Calculated properties

Si: the Si(001) surface with 2 Sn and 1 H added, structure b57126; PBEsol; energy from the start: -0.67 eV
HfO2: the (−111) surface of monoclinic HfO2 with 1 N, 1 O and 2 H added, structure 9c365b; PBEsol; energy from the start: -0.08 eV